Simulation summary

Crystal & Space group & Method & Remark & Lowest optical phonon at the zone centre (negative if imaginary) [cm⁻¹] \\
\hline
MgYRh & Pnma, no. 62 & SevenNet-0 (machine-learned potential) & - & 55.50 \\
KBaSb & P6₃/mmc, no. 194 & GGA-PBEsol & - & 60.48 \\
Mg₂IrZn₂ & C2/c, no. 15 & GGA-PBEsol & - & 83.41 \\
Hf₃TiPd₂ & P4mm, no. 99 & GGA-PBEsol & - & 66.24 \\
CaLaIrCu & Amm2 & PET-OMat-S (machine-learned potential) & - & 79.43 \\
CsAuClF₂ & C2/m, no. 12 & GGA-PBEsol & - & 27.58 \\
Au₃In₄Bi₃ & P3m1, no. 156 & GGA-PBEsol & - & 21.99 \\
CoPt2Cu & R3m & GGA-PBEsol & - & 54.56 \\
BaCa3Pd & P63/mmc & PET-MAD-S 1.6 (machine-learned potential) & - & 11.36 \\
Pt₃Ni₂Al & Cmmm, no. 65 & EAM (force field) & - & 73.11 \\
Ta₂WMoP₄ & P6̄m2, no. 187 & SevenNet-0 (machine-learned potential) & - & 65.03 \\
AuAg₄Al & Cmmm, no. 65 & EAM (force field) & doubtful: it relaxed to a cell whose proportions differ from the given one's by over 8% & 83.21 \\
Y₄AgAl₃ & P4/mmm, no. 123 & PET-MAD-S 1.6 (machine-learned potential) & - & 68.10 \\
CsNaHgTe₂ & I4̄m2, no. 119 & SevenNet-l3i5 (machine-learned potential) & - & 32.09 \\
Zr₂Sn₂S₇Se & Pm, no. 6 & rVV10 & - & 35.05 \\
Mg₂La₃In & P4/mmm, no. 123 & MACE-MPA-0 (machine-learned potential) & - & 58.94 \\